stannite-type CuZn2InSe4, light: 638, lifetime: 1, gap: HSE06, bands: semilocal, hole mobility: 5.7; a photovoltaic cell's simulation (drift-diffusion from r2SCAN+rVV10 and HSE06, with an input set by hand) (remark: with an input set by hand); power conversion efficiency under 638 nm laser illumination: 40.8 %; PV cell open circuit voltage under laser light (λ = 638 nm): 1.04 V; Isc per watt of incident laser power at 638 nm: 502 mA/W; J–V curve fill factor at a laser wavelength of 638 nm: 78 %
LaGaTe2 (R-3m), light: 638, lifetime: 1, gap: HSE06, bands: semilocal; a photovoltaic cell's simulation (drift-diffusion, with HSE06's gap and AMSET on r2SCAN's bands); power conversion efficiency under 638 nm laser illumination: 5.57 %; PV cell open circuit voltage under laser light (λ = 638 nm): 0.23 V; Isc per watt of incident laser power at 638 nm: 429 mA/W; J–V curve fill factor at a laser wavelength of 638 nm: 56 %